Q: What does DFT (PBEsol) give for tetragonal AgCuSn [I4/mmm] (remark: without LO-TO splitting)?
A: The highest optical phonon frequency at Γ is 195 1/cm.